Simulation summary

1. monoclinic HfO2 (P21/c), C on O's site next to interstitial H, on the O site with 3 Hf neighbours at a mean 2.08 Å, net spin 1 μB at charge +2 and 0 μB at charge +1: HISS (remark: it has rearranged away from the named sites; one charge is never the lowest (negative U); the host also self-traps holes; such barriers missed their lab check, and real ones can be far lower) classical barrier to hole trapping by the defect in charge state +1, from configuration-coordinate curves 0.69 eV, Marcus barrier for hole capture in charge state +1 0.68 eV